Computed values

aqueous cleavage of the Si-O bond of Si(OSiH3)2(CH3)-OSiH3 (a cluster model of a low-k organosilicate) by NH2OH (by its O), 3 further explicit waters, etchant at 1 mol/L, associative path by ωB97M-V/SMD//B3LYP-D4 (remark: this method missed its lab check) → Gibbs energy barrier at 25 °C (largest rise from the reactants or any minimum reached first) 97.9 kJ/mol, log10 of the Eyring rate per bond in s⁻¹ (25 °C, 1 mol/L of etchant) -4.4, log10 of the second-order Eyring rate constant per bond in L mol⁻¹ s⁻¹ (25 °C, dilute limit) -4.4